At the r2SCAN+rVV10 level, a substrate-free HfO2 film 2 cation layers thick, cut parallel to the (111) plane of the monoclinic P21/c crystal (with 4 H2O taken up on each face per 49 Å² cell) (remark: not checked against measurements; sensitive to the arrangement of H; the k-mesh can miss a band edge) shows an ionisation energy (mean of both faces) of 6.49 eV, an electron affinity (mean of both faces) of 1.40 eV and a calculated band gap (counting any surface states) of 5.08 eV.

According to one-shot HSE06 on r2SCAN+rVV10 orbitals and geometries, a substrate-free Hf0.5Zr0.5O2 film with a thickness of 5 cation layers, cut parallel to the (111) plane of the polar Pca21 crystal (polar axis c, Hf and Zr in alternate planes, with 2 H2O taken up on each face and 1 × (H⁺ taken off on the positive face and H⁺ added on the negative face) per 45 Å² cell) (remark: not checked against measurements; sensitive to the arrangement of H; the k-mesh can miss a band edge) has an ionisation energy (polarization's positive face) of 7.02 eV, an ionisation energy (polarization's negative face) of 7.08 eV, an electron affinity (polarization's positive face) of 1.24 eV, an electron affinity (polarization's negative face) of 1.30 eV and a calculated band gap (counting any surface states) of 5.78 eV.

According to one-shot HSE06 on r2SCAN+rVV10 orbitals and geometries, a freestanding MgO thin film with (100) surfaces and 8 cation layers derived from the Fm-3m rocksalt structure (at +2% biaxial strain, bare) (remark: not checked against measurements; the k-mesh can miss a band edge) has an ionisation energy (mean of both faces) of 6.23 eV, an electron affinity (mean of both faces) of 1.26 eV and a calculated band gap (counting any surface states) of 4.97 eV.

At the one-shot HSE06 on r2SCAN+rVV10 orbitals and geometries level, a free-standing (11-20) film of 10 cation layers cut from wurtzite (P63mc) AlN (with 3 H2O taken up on each face per 27 Å² cell) (remark: not checked against measurements; sensitive to the arrangement of H; the k-mesh can miss a band edge) shows an ionisation energy (mean of both faces) of 6.38 eV, an electron affinity (mean of both faces) of 1.14 eV and a calculated band gap (counting any surface states) of 5.24 eV.

According to one-shot HSE06 on r2SCAN+rVV10 orbitals and geometries, a self-supporting (112)-cut sheet of tetragonal anatase (I41/amd) TiO2 made up of 6 layers of cations (with 1 NH3 taken up on each face per 29 Å² cell) (remark: not checked against measurements; sensitive to the arrangement of H; the k-mesh can miss a band edge) has an ionisation energy (mean of both faces) of 6.95 eV.

At the one-shot HSE06 on r2SCAN+rVV10 orbitals and geometries level, an unsupported (101) nanosheet comprising 8 cationic layers of t-ZrO2 (P42/nmc) (indexed on a 3.6 × 3.6 × 5.2 Å cell, with 4 × (O replaced by 2 F) on each face per 45 Å² cell) (remark: not checked against measurements; it may have no barrier to the lower form; only metastable; the k-mesh can miss a band edge) shows an ionisation energy (face with the higher vacuum level) of 9.95 eV, an ionisation energy (face with the lower vacuum level) of 9.92 eV, an electron affinity (face with the higher vacuum level) of 4.27 eV, an electron affinity (face with the lower vacuum level) of 4.25 eV and a calculated band gap (counting any surface states) of 5.67 eV.

At the one-shot HSE06 on r2SCAN+rVV10 orbitals and geometries level, a free-standing fluorite (Fm-3m) CeO2(111) slab with 5 cation layers (with 7 H2O taken up on each face per 51 Å² cell) (remark: not checked against measurements; some molecules are loosely bound and turn easily; sensitive to the arrangement of H; the k-mesh can miss a band edge) shows an ionisation energy (mean of both faces) of 6.53 eV.